Simulation summary

compound & space group & method & result \\
\hline
Cr$_{2}$Ni$_{6}$Ru & C2/m & r2SCAN & mean Bader basin volume (Cr) 9.9 Å³; mean Bader basin volume (Ni) 11.3 Å³; mean Bader basin volume (Ru) 14.9 Å³ \\
Mg$_{4}$AlB$_{10}$ & P6/mmm & r2SCAN & mean Bader basin volume (Mg) 4.9 Å³; mean Bader basin volume (Al) 4.1 Å³; mean Bader basin volume (B) 11.6 Å³ \\
CsTlHg$_{2}$Se$_{4}$ & I222 & r2SCAN+rVV10 & mean Bader basin volume (Cs) 37.1 Å³; mean Bader basin volume (Tl) 25.4 Å³; mean Bader basin volume (Hg) 28.3 Å³; mean Bader basin volume (Se) 35.6 Å³ \\
YbNi$_{2}$Si$_{2}$ & I4/mmm & r2SCAN & mean Bader basin volume (Yb) 14.5 Å³; mean Bader basin volume (Ni) 13.9 Å³; mean Bader basin volume (Si) 15.5 Å³ \\
V$_{2}$Rh$_{3}$Pt$_{4}$ & C2/m & r2SCAN & mean Bader basin volume (V) 9.1 Å³; mean Bader basin volume (Rh) 14.4 Å³; mean Bader basin volume (Pt) 16.7 Å³ \\
V$_{4}$O$_{5}$F$_{7}$ & P1 & r2SCAN+U & mean Bader basin volume (V) 6.9 Å³; mean Bader basin volume (O) 14.6 Å³; mean Bader basin volume (F) 13.7 Å³ \\
NiNb$_{4}$Se$_{8}$ & P6$_{3}$/mmc & r2SCAN & mean Bader basin volume (Ni) 11.4 Å³; mean Bader basin volume (Nb) 14.2 Å³; mean Bader basin volume (Se) 24.6 Å³ \\
NiAuSn & F$\bar{4}$3m & r2SCAN & mean Bader basin volume (Ni) 12.5 Å³; mean Bader basin volume (Au) 22.5 Å³; mean Bader basin volume (Sn) 19.2 Å³ \\
double perovskite Ca$_{2}$InOsO$_{6}$ & - & r2SCAN & mean Bader basin volume (Ca) 11.5 Å³; mean Bader basin volume (In) 11.3 Å³; mean Bader basin volume (Os) 10.7 Å³; mean Bader basin volume (O) 12.9 Å³ \\
TaFeZn & R$\bar{3}$m & r2SCAN & mean Bader basin volume (Ta) 16.0 Å³; mean Bader basin volume (Fe) 12.7 Å³; mean Bader basin volume (Zn) 13.0 Å³ \\
Cs$_{2}$AmTe$_{3}$O$_{12}$ & R$\bar{3}$m & r2SCAN & mean Bader basin volume (Cs) 36.9 Å³; mean Bader basin volume (Am) 15.7 Å³; mean Bader basin volume (Te) 8.5 Å³; mean Bader basin volume (O) 14.8 Å³ \\
Hf$_{3}$ZrPd$_{12}$ & P4/mmm & r2SCAN & mean Bader basin volume (Hf) 12.4 Å³; mean Bader basin volume (Zr) 12.4 Å³; mean Bader basin volume (Pd) 17.0 Å³ \\
La$_{2}$Ni$_{4}$AuSn$_{3}$ & P$\bar{4}$m2 & r2SCAN & mean Bader basin volume (La) 22.1 Å³; mean Bader basin volume (Ni) 16.1 Å³; mean Bader basin volume (Au) 23.1 Å³; mean Bader basin volume (Sn) 22.6 Å³ \\
SrPd2GeSb & P4/nmm & r2SCAN & mean Bader basin volume (Sr) 18.8 Å³; mean Bader basin volume (Pd) 21.8 Å³; mean Bader basin volume (Ge) 19.5 Å³; mean Bader basin volume (Sb) 25.9 Å³ \\
ZrCrAl$_{6}$ & P4/mmm & r2SCAN & mean Bader basin volume (Zr) 16.3 Å³; mean Bader basin volume (Cr) 15.8 Å³; mean Bader basin volume (Al) 16.1 Å³ \\
PrNpO2I2 & P4mm & r2SCAN+rVV10 & mean Bader basin volume (Pr) 18.6 Å³; mean Bader basin volume (Np) 20.2 Å³; mean Bader basin volume (O) 12.8 Å³; mean Bader basin volume (I) 43.7 Å³ \\
C$_{19}$H$_{11}$Cl$_{2}$CuN$_{3}$OS$_{2}$ & P$\bar{1}$ & r2SCAN+rVV10 & mean Bader basin volume (Cu) 11.2 Å³; mean Bader basin volume (C) 10.2 Å³; mean Bader basin volume (O) 14.3 Å³; mean Bader basin volume (N) 12.6 Å³; mean Bader basin volume (H) 6.0 Å³; mean Bader basin volume (S) 24.2 Å³ \\
LaSb$_{3}$Se$_{6}$ & P2$_{1}$/m & r2SCAN+rVV10 & mean Bader basin volume (La) 21.3 Å³; mean Bader basin volume (Sb) 24.5 Å³; mean Bader basin volume (Se) 32.1 Å³ \\
C$_{5}$H$_{6}$ClN$_{3}$O & Pnma & r2SCAN+rVV10 & mean Bader basin volume (C) 7.0 Å³; mean Bader basin volume (H) 6.5 Å³; mean Bader basin volume (O) 15.1 Å³; mean Bader basin volume (N) 14.7 Å³; mean Bader basin volume (Cl) 29.4 Å³ \\
Sc$_{3}$Ru$_{2}$ & I4/mmm & r2SCAN & mean Bader basin volume (Sc) 12.2 Å³; mean Bader basin volume (Ru) 27.6 Å³ \\
Y$_{5}$Ir$_{2}$Ga & I4/mcm & r2SCAN & mean Bader basin volume (Y) 18.2 Å³; mean Bader basin volume (Ir) 33.0 Å³; mean Bader basin volume (Ga) 38.8 Å³ \\
Sn3TeSe6 & P21/m & r2SCAN+rVV10 & mean Bader basin volume (Sn) 22.6 Å³; mean Bader basin volume (Te) 24.0 Å³; mean Bader basin volume (Se) 31.3 Å³ \\
KCa$_{2}$PuO$_{6}$ & R3 & r2SCAN+U & mean Bader basin volume (K) 18.5 Å³; mean Bader basin volume (Ca) 12.6 Å³; mean Bader basin volume (Pu) 13.3 Å³; mean Bader basin volume (O) 16.7 Å³ \\
Zr$_{3}$MnIr$_{2}$ & Cmmm & r2SCAN & mean Bader basin volume (Zr) 13.8 Å³; mean Bader basin volume (Mn) 17.4 Å³; mean Bader basin volume (Ir) 24.5 Å³ \\